Simulation summary

Within rev-vdW-DF2//r2SCAN+rVV10, the reaction O-H* + SiMe3Cl → O-SiMe3* + HCl (SiMe3Cl = chlorotrimethylsilane) on methylated amorphous SiO$_2$ with 2.8 Si-CH$_3$/nm² and 1.4 OH/nm² (model of SiOCH) (1.45 nm² of surface per supercell) (remark: r2SCAN+rVV10 missed its lab check on barriers; one patch of a glass that a learned potential made; the slab may have a lower form) is found to have an activation barrier (from the adsorbed state) of 1.33 eV and a transition-state energy (relative to the separated reactants) of 0.75 eV.

The reaction O-H* + O-Hf(NEtMe)3* → (O)2Hf(NEtMe)2* + HNEtMe (later ligand exchange; following O-H* + Hf(NEtMe)4 → O-Hf(NEtMe)3* + HNEtMe; the grafted Hf is bonded to one O of the surface) on mixed OH- and H-terminated Si(100)-(2×1), one of each on every dimer, OH all on one side of the dimer row (slab model with a 1.18 nm² lateral cell) was studied in ωB97M-V//r2SCAN+rVV10 (remark: r2SCAN+rVV10 missed its lab check on barriers; may be largely strain), where its activation barrier equals 0.20 eV, its reverse barrier (from the adsorbed products) equals 1.24 eV and its overall barrier (largest rise from any state to a later one, desorption included) equals 1.03 eV.